Calculated properties

With r2SCAN, we obtain for HfTi2TaO8 (space group Imm2) a density of states within about 0.4 eV of the Fermi level of 0.280 states/eV per atom, a spin polarisation near the Fermi level of 75.36 % and a largest spin moment on one atom of 0.518 μB.
Calculations on cubic PdMn (space group Pm-3m) (at the lattice parameters of HgMn) with PBEsol yield a density of states within about 0.4 eV of the Fermi level of 0.601 states/eV per atom and a largest spin moment on one atom of 4.058 μB. In the lab, unstrained PdMn (CuAuI type, P4/mmm) shows an ordered moment of 4.4 μB (for Mn, 298 K, neutron diffraction).